Calculated properties

Crystal, System, Functional, Remark, Bader charge on Co in the ground state [e], Bader charge of Co with the core hole (hole charge included) [e], m_spin at the Co site (ground state) [μB], Spin magnetic moment localised on the cobalt site with the core-level vacancy present [μB]
clean Co(0001) surface, "surface Co atom (bonded to 9 Co, and to Si of the adsorbate; level with the adsorbate-free surface's top heavy atom; one of 3 alike) beside the adsorbed product of the step SiHMe3 → SiMe3* + H*, adsorbed at a surface density of 1.19 × 10¹⁴ per cm²", r²SCAN on r²SCAN+rVV10 geometries, the product may have lower forms, -0.02, -0.11, 1.78, 0.46